When a Mn substitutional on Cr in Hf-Nb-Cr compound HfNbCr4 (F-43m) (1 in 16) is calculated with vdW-DF2, the near-Fermi-level density of states (DOS, window half-width ≈ 0.4 eV) is 0.979 states/eV per atom.

We ran r²SCAN on the (110) face of zirconium cobalt silicide (Zr2Co3Si4) (Cmce) (7.2 Å film) and found that its near-Fermi-level density of states (DOS, window half-width ≈ 0.2 eV) is 0.699 states/eV per atom.

We ran PBEsol+DMFT on nickel germanide (Ni5Ge) (Cmmm) and found that its maximum PM-phase persistent d-shell moment is 0.178 μ_B, its instantaneous d-shell moment (maximum over sites) is 1.021 μ_B and its m*/m_band is 1.748.

We ran HISS on a film, in (100) orientation, of barium strontium sulfide (Ba2SrS3) (about 11 Å thick ({110} on the underlying cubic axes), with Pb for the outermost Ba) and found that its ionization energy is 5.32 eV.